Q: What does RPBE//rev-vdW-DF2 give for MoCl5* → MoCl4* + Cl* on Mo(321) precovered with 10.8 NH/nm² (1.11 nm² of surface per periodic cell) (remark: the saddle has no imaginary mode on a rigid slab; the layer rearranges into a higher form than its reference, and a lower one may exist)?
A: The apparent activation energy relative to the gas-phase reactant is -0.95 eV.

Q: What does rev-vdW-DF2 give for SiH2I2 adsorbed on the CH2CHCH2-precovered (3.4 nm⁻²), Co/Si-terminated CoSi(100) surface (1.17 nm² of surface per periodic cell) (remark: the layer rearranges into a higher form than its reference, and a lower one may exist; it may split as it lands)?
A: The adsorbate net charge from Bader charge analysis is -0.17 e, the work function change upon adsorption, ΔΦ is 0.55 eV and the highest harmonic vibrational frequency of the adsorbate is 2097 cm⁻¹.

Q: What does r²SCAN+rVV10 give for the band of the antisymmetric C-H stretch of CH3 bonded to N (the 2nd highest in wavenumber of 3 such; one mode per cell) at the reacting site after the step SiMe3(NMe2) → SiMe3* + NMe2* on pristine (0001) face of beta-Si3N4 (cell covering 1.5 square nanometres) (remark: such values missed their lab check in r2SCAN+rVV10; the product may have lower forms)?
A: The ω_harm is 3092 cm⁻¹, the anharmonic wavenumber estimated from a Morse potential is 2954 cm⁻¹ and the harmonic band position after H → D exchange is 2291 cm⁻¹.

Q: What does LDA give for Nd-substituted m-phase ZrO2 (P21/c) with a Nd cation fraction of 6.25% and a compensating O-vacancy fraction of 1.56% (lattice-matched to the polar phase's (001) plane under -2% biaxial strain, own minimum-energy orientation, cation disorder from a single Zr30Nd2O63 SQS) (remark: not checked against measurements)?
A: The energy relative to the polar o-phase (Pca2_1) film is -5.5 meV per formula unit.